| crystal | method | remark | Φ_m,vac (separated metal slab) [eV] | work per unit area to separate the interface without relaxation [J/m²] |
|---|---|---|---|---|
| interface between Hf3Sc and a-HfO2 | r²SCAN | a learned potential made the glass | 3.272 | 3.739 |
| Mo on amorphous HfSiO4 | r²SCAN | a learned potential made the glass | 3.942 | 1.586 |
| interface between Nb3Be and a-HfO2 | r²SCAN | a learned potential made the glass | 3.882 | 3.174 |
| interface between V3In and a-ZrO2 | r²SCAN | a learned potential made the glass | 4.091 | 1.324 |
| interface between Mo3Hf and a-Al2O3 | r²SCAN | a learned potential made the glass | 3.659 | 2.866 |
| interface between crystalline NbPt and a-ZrO2, with 2 interfacial O atoms per nm² | r²SCAN | a learned potential made the glass | 4.663 | 3.829 |
| interface between largely disordered CaPt and a-Al2O3, with 2 interfacial O atoms per nm² | r²SCAN | a learned potential made the glass | 3.042 | 3.205 |
| PtRh on amorphous ZrO2 | r²SCAN | a learned potential made the glass | 5.028 | 1.642 |
| interface between Bi3Ta and a-HfSiO4 | r²SCAN | a learned potential made the glass | 4.058 | 0.139 |
| crystalline TiZrN2 on amorphous HfSiO4 with 2 O/nm² between them | r²SCAN | a learned potential made the glass | 4.519 | 2.766 |
| crystalline Os3Cu on amorphous ZrO2 with 7 O/nm² between them | r²SCAN | a learned potential made the glass | 6.178 | 1.657 |
| interface between Os and a-HfSiO4 | r²SCAN | a learned potential made the glass | 4.855 | 1.014 |